Calculated properties

According to DFT (r2SCAN), an O atom (bonded to 1 In, 1 Ga and 1 Zn; to 1 In, 1 Ga and 2 Zn without the defect; 1.72 Å from the defect) at interstitial H (charge +1; as a hydroxyl; nearest metals Zn at 2.2 Å, Zn at 2.4 Å, Zn at 2.7 Å, In at 2.7 Å and In at 2.9 Å) in amorphous InGaZnO4 (remark: such values missed their lab check; a learned potential made the glass) has a ¹⁷O quadrupole coupling C_Q (eQV_zz/h) of 2.95 MHz and an EFG tensor asymmetry of 0.56.